1. o-Hf₀.₅Zr₀.₅O₂(100) on a-SiO₂, O vacancy with added 2 F (charge 0; 0.7 Å into the orthorhombic Hf0.5Zr0.5O2 from the interface; nearest its centre are F at 0.9 Å, F at 1.4 Å and Zr at 1.8 Å) in a stack: PBEsol on HSE06 geometries (remark: atoms' shifts narrowly missed their lab check; one small model of the interface; the alloy is an ordered stand-in) defect-induced initial-state Zr 3d CLS of a single atom at 1.8 Å from the centre of the defect 0.44 eV, defect-induced initial-state Hf 4f CLS of a single atom at 1.9 Å from the centre of the defect 0.61 eV, initial-state contribution to the defect-induced O 1s binding-energy shift ΔEB of an individual atom 2.5 Å from the defect center (algebraically lower of 2 distinct shifts at that distance) 0.01 eV, defect-induced initial-state O 1s binding-energy shift for one atom 2.5 Å from the defect center (higher-valued of 2 site types at that distance) 0.35 eV, defect-induced initial-state O 1s CLS of a single atom at 2.8 Å from the centre of the defect 0.02 eV, initial-state contribution to the defect-induced O 1s binding-energy shift ΔEB of an individual atom 2.9 Å from the defect center (algebraically lower of 2 distinct shifts at that distance) -0.23 eV
2. ZrO₂ on Al₂O₃ (both amorphous), interstitial H (charge -1; 2.0 Å into the amorphous ZrO2 from the interface; nearest its centre are H at 0.0 Å, Zr at 2.0 Å and Zr at 2.0 Å) in a stack: PBEsol on HSE06 geometries (remark: atoms' shifts narrowly missed their lab check; one small model of the interface) initial-state contribution to the defect-induced Zr 3d binding-energy shift ΔEB of an individual atom 2.0 Å from the defect center (algebraically lower of 2 distinct shifts at that distance) -0.26 eV, defect-induced initial-state Zr 3d binding-energy shift for one atom 2.0 Å from the defect center (higher-valued of 2 site types at that distance) -0.10 eV, initial-state O 1s binding-energy shift caused by the defect (one atom 2.3 Å from the defect's centre, the 4th highest in value of 4 sorts there) -0.21 eV, change in O 1s binding energy on introducing the defect (initial-state model, single-atom value, 3rd highest among 4 kinds of site 2.3 Å from the defect centre) -0.15 eV, initial-state O 1s BE shift due to the defect for the atom with the 2nd highest of 4 distinct values 2.3 Å from its center -0.08 eV, defect-induced O 1s core-level binding energy shift (initial-state approximation, single atom at 2.3 Å from the defect centre, highest-valued of 4 groups there) 0.03 eV